1. unsupported 8-cation-layer HfO2 (110) slab cleaved from the tetragonal P42/nmc phase, planes indexed using lattice constants 3.6, 3.6, 5.2 Å, after adsorption of 2 H2O on each face of the 26 Å² cell: PBEsol on r2SCAN+rVV10 geometries (remark: not checked against measurements; it may have no barrier to the lower form; sensitive to the arrangement of H; only metastable) magnitude of the vacuum-level offset between the two faces 0.00 eV
2. a free-standing (001) film of 6 cation layers cut from tetragonal (P42/nmc) Hf0.5Zr0.5O2, indexed on a 3.6 × 3.6 × 5.2 Å cell, Hf and Zr in alternate planes, with 4 H2O taken up on each face per 26 Å² cell: HSE06 on r2SCAN+rVV10 geometries (remark: not checked against measurements; the film left that phase as it relaxed, and what it became depends on the search; some molecules are loosely bound and turn easily; sensitive to the arrangement of H) magnitude of the vacuum-level offset between the two faces 0.00 eV